| Formula | Case | Method | Remark | +2/+1 trap level above the valence band edge of 4H-SiC [eV] | +1/0 trap level above the valence band edge of 4H-SiC [eV] |
|---|---|---|---|---|---|
| P on Si's site with added H near the interface of nitrided SiO2 on 4H-SiC(11-20) | 2.2 Å into the 4H-SiC from interface 1 | HISS | one site in one model; a metastable level in HSE06; its depth differs with its charge; the same calculation in HSE06 missed its lab check | 2.99 | 2.12 |